Simulation summary

* AlCs<sub>3</sub>Cl<sub>6</sub> (Fm-3m, No. 225): r²SCAN density 3.09 g/cm3, energy above the lowest-energy combination of other phases 48 meV atom⁻¹, atomization energy per atom 3.45 eV atom⁻¹
* orthorhombic niobium oxynitride (No. 29): r²SCAN, at 0 K, by one route spontaneous polarization 54.6 μC/cm²